With revPBE, we obtain for HfTa3C4 (space group C2/m, no. 12) an electronic density of states near the Fermi level (within about 0.2 eV) of 0.294 states/eV per atom.
Calculations on CuGaCl2Br2 (space group Cm, no. 8) with PBE+D3(BJ) yield a length of lattice vector a of 12.13 Å, a unit-cell parameter b of 3.661 Å, a lattice parameter c of 6.342 Å, a calculated density of 4.376 g/cm3, an avg. NN distance rNN of 2.411 Å and a lattice parameter β (conventional cell) of 101.3 degrees.